{"formula": "La3BeVS7", "sg": "P63", "xc": "DFT (r2SCAN)", "mean on site force constant (La) [N/m]": 110, "mean on site force constant (Be) [N/m]": 116, "mean on site force constant (V) [N/m]": 145, "mean on site force constant (S) [N/m]": 107}